Simulation summary

Q: What does optB88-vdW give for TaCuAl (Imma)?
A: The DOS within ~0.2 eV of EF is 0.527 states/eV per atom.

Q: What does HSE12 give for PtMn (Pm-3m) (remark: not the ground state; without LO-TO splitting)?
A: The ω_max(Γ) is 211 cm^-1.

Q: What does HSE06 hybrid DFT give for CsLiSnS2 (C2/m)?
A: The theoretical band-gap energy is 2.07 eV.

Q: What does PET-OMAD-S (machine-learned potential) give for RbNa2P (Pmmn)?
A: The G_Hill is 9.06 GPa, the E_Hill is 22.83 GPa, the νH is 0.261, the longitudinal acoustic velocity (polycrystalline average) is 3.492 km s⁻¹, the polycrystalline transverse sound velocity is 1.987 km s⁻¹ and the elastic Debye temperature θD is 213.1 K.